Calculated properties

Compound & Space group & Method & Remark & Result \\
\hline
Ag2 Hg1 S1 Sn1 Te3 & Cm, monoclinic & r2SCAN+rVV10 with HSE06 band edges & - & Fermi-level limit for hole doping measured upward from the top of the valence band 0.11 eV; E$_C$ − E$_F$ at the n-type dopability limit 0.04 eV \\
KCdSb & P4/nmm & r2SCAN+rVV10 with HSE06 band edges & - & Fermi-level limit for hole doping measured upward from the top of the valence band -0.85 eV; E$_C$ − E$_F$ at the n-type dopability limit -0.56 eV \\
CaZnO$_2$ & No. 33 & r2SCAN with HSE06 band edges & only lower bounds & Fermi-level limit for hole doping measured upward from the top of the valence band 0.39 eV; E$_C$ − E$_F$ at the n-type dopability limit -0.18 eV \\
α-lithium orthoborate & - & r2SCAN with HSE06 band edges & only lower bounds & Fermi-level limit for hole doping measured upward from the top of the valence band 1.10 eV; E$_C$ − E$_F$ at the n-type dopability limit 1.67 eV \\
Ag$_2$GeS$_3$ & No. 36 & r2SCAN with HSE06 band edges & - & Fermi-level limit for hole doping measured upward from the top of the valence band -0.20 eV \\
lanthanum zirconate & No. 12 & r2SCAN with HSE06 band edges & - & Fermi-level limit for hole doping measured upward from the top of the valence band 1.67 eV; E$_C$ − E$_F$ at the n-type dopability limit 0.18 eV \\
SrYF5 & C2/c & r2SCAN with HSE06 band edges & only lower bounds & Fermi-level limit for hole doping measured upward from the top of the valence band 0.81 eV; E$_C$ − E$_F$ at the n-type dopability limit 1.03 eV \\
Sr$_4$As$_2$O & No. 139 & r2SCAN+rVV10 with HSE06 band edges & - & Fermi-level limit for hole doping measured upward from the top of the valence band -0.25 eV; E$_C$ − E$_F$ at the n-type dopability limit -0.52 eV \\
SmOF & R-3m & r2SCAN with HSE06 band edges & - & Fermi-level limit for hole doping measured upward from the top of the valence band 1.55 eV; E$_C$ − E$_F$ at the n-type dopability limit 0.78 eV \\
platinum diarsenide & No. 205 & r2SCAN with HSE06 band edges & - & Fermi-level limit for hole doping measured upward from the top of the valence band -1.23 eV; E$_C$ − E$_F$ at the n-type dopability limit -1.09 eV \\
YAlF$_6$ & No. 225 & r2SCAN with HSE06 band edges & only lower bounds & Fermi-level limit for hole doping measured upward from the top of the valence band 0.39 eV; E$_C$ − E$_F$ at the n-type dopability limit 0.72 eV \\
Cu2ZnSiTe2S2 & C2 & r2SCAN with HSE06 band edges & - & Fermi-level limit for hole doping measured upward from the top of the valence band 0.11 eV; E$_C$ − E$_F$ at the n-type dopability limit 1.12 eV \\
Mg$_2$InPN$_4$ & No. 31 & r2SCAN with HSE06 band edges & - & Fermi-level limit for hole doping measured upward from the top of the valence band 1.07 eV; E$_C$ − E$_F$ at the n-type dopability limit 0.27 eV \\
Y$_3$BiO$_7$ & No. 2 & r2SCAN with HSE06 band edges & - & Fermi-level limit for hole doping measured upward from the top of the valence band 1.35 eV; E$_C$ − E$_F$ at the n-type dopability limit 0.85 eV \\
perovskite strontium hafnium sulfide & - & r2SCAN with HSE06 band edges & - & Fermi-level limit for hole doping measured upward from the top of the valence band 0.32 eV; E$_C$ − E$_F$ at the n-type dopability limit -0.50 eV \\
Sr2InTaO6 & I4/m & r2SCAN with HSE06 band edges & The perfect crystal gains by a distortion that a defect or a carrier set off in another calculation, so it is probably unstable at 0 K, and these numbers are for the undistorted form & Fermi-level limit for hole doping measured upward from the top of the valence band 1.91 eV; E$_C$ − E$_F$ at the n-type dopability limit 1.70 eV \\
Ca$_5$Si$_2$O$_8$(CO$_3$) & No. 14 & r2SCAN with HSE06 band edges & only lower bounds & Fermi-level limit for hole doping measured upward from the top of the valence band 1.21 eV \\
Cu$_2$ZnSiTe$_3$S & No. 8 & r2SCAN with HSE06 band edges & - & Fermi-level limit for hole doping measured upward from the top of the valence band -0.16 eV; E$_C$ − E$_F$ at the n-type dopability limit 0.78 eV \\
LaPdBi & No. 216 & r2SCAN+rVV10 with HSE06 band edges & - & Fermi-level limit for hole doping measured upward from the top of the valence band -1.14 eV; E$_C$ − E$_F$ at the n-type dopability limit -0.94 eV \\
ordered Hf$_{0.75}$Zr$_{0.25}$O$_2$ & No. 2 & r2SCAN with HSE06 band edges & only lower bounds & Fermi-level limit for hole doping measured upward from the top of the valence band 0.94 eV; E$_C$ − E$_F$ at the n-type dopability limit -0.11 eV \\
Ba$_4$RhSbO$_8$ & No. 65 & r2SCAN with HSE06 band edges & - & Fermi-level limit for hole doping measured upward from the top of the valence band 0.85 eV; E$_C$ − E$_F$ at the n-type dopability limit 0.08 eV \\
monoclinic indium monoselenide & No. 12 & r2SCAN+rVV10 with HSE06 band edges & - & Fermi-level limit for hole doping measured upward from the top of the valence band -0.28 eV; E$_C$ − E$_F$ at the n-type dopability limit -0.23 eV \\
kappa-alumina & - & r2SCAN with HSE06 band edges & only lower bounds & Fermi-level limit for hole doping measured upward from the top of the valence band 0.74 eV; E$_C$ − E$_F$ at the n-type dopability limit 1.18 eV \\
HfO2 & P42/nmc & r2SCAN with HSE06 band edges & - & Fermi-level limit for hole doping measured upward from the top of the valence band 1.93 eV \\
alpha-Bi2O2(SeO3) & Aem2 & r2SCAN+rVV10 with HSE06 band edges & - & Fermi-level limit for hole doping measured upward from the top of the valence band 1.30 eV \\
ordered Mg$_{0.2}$Cd$_{0.8}$S & No. 82 & r2SCAN+rVV10 with HSE06 band edges & - & Fermi-level limit for hole doping measured upward from the top of the valence band 0.12 eV; E$_C$ − E$_F$ at the n-type dopability limit -0.64 eV \\
calcium selenogallate & No. 70 & r2SCAN with HSE06 band edges & only lower bounds & Fermi-level limit for hole doping measured upward from the top of the valence band 0.04 eV; E$_C$ − E$_F$ at the n-type dopability limit 0.91 eV \\
beta-strontium imide & - & r2SCAN with HSE06 band edges & - & Fermi-level limit for hole doping measured upward from the top of the valence band 1.78 eV; E$_C$ − E$_F$ at the n-type dopability limit 0.65 eV \\
alpha-PbO2-type germanium dioxide & - & r2SCAN with HSE06 band edges & - & Fermi-level limit for hole doping measured upward from the top of the valence band 0.89 eV; E$_C$ − E$_F$ at the n-type dopability limit -1.24 eV \\
WMoSe$_2$S$_2$ & No. 187 & r2SCAN+rVV10 with HSE06 band edges & only lower bounds & Fermi-level limit for hole doping measured upward from the top of the valence band -1.50 eV; E$_C$ − E$_F$ at the n-type dopability limit -1.34 eV \\
BaRh$_2$Si$_9$ & No. 15 & r2SCAN with HSE06 band edges & - & Fermi-level limit for hole doping measured upward from the top of the valence band -0.46 eV; E$_C$ − E$_F$ at the n-type dopability limit -0.70 eV \\
Be2Sn2As3P & C2 & r2SCAN with HSE06 band edges & - & Fermi-level limit for hole doping measured upward from the top of the valence band -0.20 eV; E$_C$ − E$_F$ at the n-type dopability limit 0.06 eV \\